When Na3AsS4 (I-42m) (on the lattice of Ag3AsS4) is calculated with HSE06, the calculated minimum direct band gap is 3.646 eV.